Computed values

crystal & case & theory & Bader charge of P (ground state) [e] & change in the Bader charge of P (from the perfect crystal) [e] \\
\hline
indium phosphide (InP) & H interstitial next to a Se-for-P substitution, charge 0, atom: P with 4 In at 2.53 to 2.57 Å, 3.1 Å from the defect & DFT (r2SCAN) & -0.82 & 0.00 \\